Calculated properties

trigonal FeMnSe2 [P-3m1, #164]
functional: PBE
mean carrier speed at the Fermi energy: 2.809 10⁵ m/s
largest on-site spin moment: 3.719 μB

Ba2Pt5Pd5 [Cmmm], -1.5% biaxial strain in the (001) plane
functional: PET-OMat-S (machine-learned potential)
cell volume per atom: 19.4 Å³/atom